r2SCAN gives Ir_Al–V_Al defect complex in cubic AlIr (Pm-3m, cubic) (remark: not checked against measurements) a migration volume of 7.3 Å³ and a magnitude of the saddle's imaginary frequency of 5.0 THz.
r2SCAN gives the point defect v_{Al} in tetragonal Al3Ta (I4/mmm, tetragonal) (D0_22 structure) (remark: not checked against measurements) a migration volume (along c) of 3.2 Å³, a Vineyard attempt frequency (along c) of 8.2 THz and a magnitude of the saddle's imaginary frequency (along c) of 4.7 THz.
r2SCAN gives Si vacancy in RhSi (P213) (remark: not checked against measurements) a migration volume of 3.7 Å³, a Vineyard attempt frequency of 2.3 THz and a magnitude of the saddle's imaginary frequency of 2.1 THz.
r2SCAN predicts that Sc vacancy in Al2Sc (Fd-3m) (remark: not checked against measurements) has a migration volume of 3.9 Å³, a Vineyard attempt frequency of 2.9 THz and a magnitude of the saddle's imaginary frequency of 2.9 THz.
r2SCAN predicts that interstitial Ru in RuSi (Pm-3m) (remark: not checked against measurements; a lower path may exist) has a migration volume of 1.1 Å³, a Vineyard attempt frequency of 3.6 THz and a magnitude of the saddle's imaginary frequency of 1.4 THz.
r2SCAN predicts that Rh-Si divacancy in Rh2Si (Pnma) (remark: not checked against measurements; a lower path may exist) has a migration volume (along c) of -0.6 Å³, a Vineyard attempt frequency (along c) of 85 THz and a magnitude of the saddle's imaginary frequency (along c) of 3.4 THz.
r2SCAN gives paired Ru and Si vacancies in orthorhombic Ru2Si (Pnma, orthorhombic) (remark: not checked against measurements; its lowest form is 2 × Ru vacancy plus Ru on Si's site; a lower path may exist; uses lower magnetic states in which it wasn't relaxed) a migration volume (along b) of -0.4 Å³, a Vineyard attempt frequency (along b) of 390 THz and a magnitude of the saddle's imaginary frequency (along b) of 2.6 THz.
r2SCAN gives the point defect Sc_{i} in orthorhombic ScSi (Cmcm, orthorhombic) (remark: not checked against measurements; uses lower magnetic states in which it wasn't relaxed) a migration volume (along a) of 5.2 Å³, a Vineyard attempt frequency (along a) of 2.9 THz and a magnitude of the saddle's imaginary frequency (along a) of 2.3 THz.
r2SCAN predicts that the point defect Cu_{i} in orthorhombic AlCu3 (Pmmn, orthorhombic) (a < b setting) (remark: not checked against measurements) has a migration volume (along a) of 0.1 Å³, a Vineyard attempt frequency (along a) of 1.4 THz and a magnitude of the saddle's imaginary frequency (along a) of 1.1 THz.
r2SCAN predicts that the point defect v_{Si} in hexagonal Si2Ta (P6_222, hexagonal) (remark: not checked against measurements) has a migration volume (in the basal plane) of 2.1 Å³, a Vineyard attempt frequency (in the basal plane) of 4.1 THz and a magnitude of the saddle's imaginary frequency (in the basal plane) of 2.1 THz.
r2SCAN predicts that Ir_Si–V_Si defect complex in orthorhombic IrSi (Pnma, orthorhombic) (remark: not checked against measurements; the perfect crystal would probably distort at 0 K; a lower path may exist; the crystal distorts easily, so it may depend on the cell) has a migration volume (along c) of 5.2 Å³, a Vineyard attempt frequency (along c) of 2.9 THz and a magnitude of the saddle's imaginary frequency (along c) of 2.7 THz.
r2SCAN gives Al on Y's site paired with one Y vacancy in Al3Y (P63/mmc) (remark: not checked against measurements) a migration volume (in the basal plane) of 8.3 Å³, a Vineyard attempt frequency (in the basal plane) of 1100 THz and a magnitude of the saddle's imaginary frequency (in the basal plane) of 1.7 THz.
r2SCAN gives the point defect Si_{i} in tetragonal Pt2Si (I4/mmm, tetragonal) (remark: not checked against measurements) a migration volume (in the basal plane) of 6.5 Å³, a Vineyard attempt frequency (in the basal plane) of 0.32 THz and a magnitude of the saddle's imaginary frequency (in the basal plane) of 1.3 THz.
r2SCAN gives interstitial Hf in HfSi (Pnma) (remark: not checked against measurements; its lowest form is Hf on Si's site plus Si interstitial; a lower path may exist) a migration volume (along b) of -1.4 Å³, a Vineyard attempt frequency (along b) of 7.0 THz and a magnitude of the saddle's imaginary frequency (along b) of 1.4 THz.
r2SCAN gives interstitial Ni in Ni2Si (Pnma) (remark: not checked against measurements) a migration volume (along a) of 1.2 Å³, a Vineyard attempt frequency (along a) of 1.0 THz and a magnitude of the saddle's imaginary frequency (along a) of 2.0 THz.
r2SCAN gives the point defect v_{Pd} in orthorhombic PdSi (Pnma, orthorhombic) (remark: not checked against measurements) a migration volume (along b) of 1.4 Å³, a Vineyard attempt frequency (along b) of 36 THz and a magnitude of the saddle's imaginary frequency (along b) of 2.4 THz.
r2SCAN gives Hf-Al divacancy in HfAl (Cmcm) (remark: not checked against measurements; a lower path may exist) a migration volume (along c) of 1.3 Å³, a Vineyard attempt frequency (along c) of 17 THz and a magnitude of the saddle's imaginary frequency (along c) of 3.6 THz.
r2SCAN predicts that Al on Ni's site paired with one Ni vacancy in Al3Ni (Pnma) (remark: not checked against measurements; a lower path may exist) has a migration volume (along a) of 7.8 Å³, a Vineyard attempt frequency (along a) of 85 THz and a magnitude of the saddle's imaginary frequency (along a) of 3.6 THz.
r2SCAN predicts that paired Os and Al vacancies in tetragonal Al3Os2 (I4/mmm, tetragonal) (remark: not checked against measurements; a lower path may exist; uses lower magnetic states in which it wasn't relaxed) has a migration volume (in the basal plane) of 7.3 Å³ and a magnitude of the saddle's imaginary frequency (in the basal plane) of 2.7 THz.
r2SCAN gives Ir_Al–V_Al defect complex in hexagonal Al3Ir (P6_3/mmc, hexagonal) (remark: not checked against measurements; a lower path may exist; a lower form of the defect may exist; the crystal distorts easily, so it may depend on the cell) a migration volume (in the basal plane) of 8.8 Å³, a Vineyard attempt frequency (in the basal plane) of 1.8 THz and a magnitude of the saddle's imaginary frequency (in the basal plane) of 1.9 THz.
r2SCAN gives Ti_Si–V_Si defect complex in orthorhombic SiTi (Pnma, orthorhombic) (remark: not checked against measurements; a lower path may exist; uses lower magnetic states in which it wasn't relaxed) a migration volume (along c) of 9.7 Å³, a Vineyard attempt frequency (along c) of 6.4 THz and a magnitude of the saddle's imaginary frequency (along c) of 3.2 THz.
r2SCAN predicts that the point defect Si_{i} in orthorhombic Si2Zr (Cmcm, orthorhombic) (remark: not checked against measurements) has a migration volume (along c) of 3.6 Å³, a Vineyard attempt frequency (along c) of 7.9 THz and a magnitude of the saddle's imaginary frequency (along c) of 4.5 THz.
r2SCAN predicts that Hf-Si divacancy in Hf2Si (I4/mcm) (remark: not checked against measurements; a lower path may exist) has a migration volume (in the basal plane) of -1.2 Å³, a Vineyard attempt frequency (in the basal plane) of 12 THz and a magnitude of the saddle's imaginary frequency (in the basal plane) of 1.1 THz.
r2SCAN gives the point defect v_{Al} in monoclinic Al8Mo3 (C2/m, monoclinic) (cell_angle_beta 101) (remark: not checked against measurements) a migration volume (along a) of 2.1 Å³, a Vineyard attempt frequency (along a) of 9.5 THz and a magnitude of the saddle's imaginary frequency (along a) of 4.7 THz.